Calculated properties

With RPBE, we obtain for Bi dopant at the fcc-Cu Σ7(111) twist GB (Γ = 1/1.16 atoms/nm²) (remark: only its sign in r2SCAN was checked against measurements) a change in Griffith work of interfacial separation per solute atom (Rice-Wang, negative if embrittling), solute at the energetically preferred site on either fracture surface of -1.78 eV. Calculations on V at the [1-10] Σ11 (332) symmetric tilt grain boundary in bcc Mo (Γ = 1/0.93 atoms/nm²) with RPBE (remark: only its sign in r2SCAN was checked against measurements) yield a change in Griffith work of interfacial separation per solute atom (Rice-Wang, negative if embrittling), solute at the energetically preferred site on either fracture surface of -0.17 eV. With RPBE, we obtain for interfacial B in the Rh(111)/SiO2(0001) coincidence interface (crystalline SiO2, α-quartz structure, O-terminated) (one impurity atom per 0.81 nm², near-coincidence match of 13:4 surface cells, in-plane rotation 13.9°, misfit accommodated by straining SiO2 -1.5% and -1.5%) (remark: the same calculation in r2SCAN missed its lab check; an idealized interface, with no sites tried inside the SiO2; a lower, rearranged form isn't counted; the fracture surfaces are metastable; the bare oxygen-rich face may have a lower form) a ΔW_sep per solute atom (Rice-Wang), solute on the Rh fracture surface, negative for embrittlement of 1.88 eV. With GGA-PBEsol, we obtain for Sb at the Mo(110)/TiN(001) coincidence interface (one impurity atom per 0.84 nm², near-coincidence match of 12:10 surface cells, in-plane rotation 26.2°, misfit accommodated by straining TiN -1.9% and -4.1%) (remark: the same calculation in r2SCAN missed its lab check; an idealized interface, with no sites tried inside the TiN; the fracture surfaces are metastable) a Rice-Wang embrittlement energy per solute atom, signed negative for embrittlers and positive for cohesion enhancers, solute ending up on the TiN fracture surface of 0.75 eV. With RPBE, we obtain for Hf at the Cu(111)/TaN(0001) coincidence interface with N-terminated WC-type TaN (one impurity atom per 0.66 nm², near-coincidence match of 4:3 surface cells, in-plane rotation 30°, misfit accommodated by straining TaN -0.6% and -0.6%) (remark: the same calculation in r2SCAN missed its lab check; an idealized interface, with no sites tried inside the TaN; may depend strongly on the coverage; the two sides sheared, so it depends on the coverage; the fracture surfaces are metastable) a ΔW_sep per solute atom (Rice-Wang), solute on the Cu fracture surface, negative for embrittlement of 3.22 eV. With GGA-PBEsol, we obtain for Mo on Ni sites at the coincidence-matched bcc Ta(110)/NiAl(110) interface (Γ = 1/0.70 atoms/nm², 2:3 interface supercell, twisted by 0°, Ta lattice strained 0.1% and 0.1%) (remark: the same calculation in r2SCAN missed its lab check; an idealized interface, with no sites tried inside the Ta; the conductor would break within itself first) a ΔW_sep per solute atom (Rice-Wang), solute on the Ta fracture surface, negative for embrittlement of 1.37 eV.